[RPBE//rev-vdW-DF2] cyclo[C(C(CH)(CH2))CH(O)CHC(C)CHCH](ads) → cyclo[C(C(C)(CH2))CH(O)CHC(C)CHCH](ads) + H(ads) on Ru(0001): activation barrier from the adsorbed reactant = 0.53 eV
[RPBE//rev-vdW-DF2] CH3CH2OH* → CH2CH2OH* + H* on Mo(110) precovered with 5.3 Br/nm², A = 1.12 nm² (remark: the layer rearranges into a higher form than its reference, and a lower one may exist): activation barrier from the adsorbed reactant = 1.46 eV, reverse activation barrier from the separately adsorbed products = 0.91 eV